DFT results

Q: What does HSE give for In$_4$Al$_3$P$_4$As$_3$ (space group R3m, no. 160)?
A: The computed E$_g$ is 1.57 eV.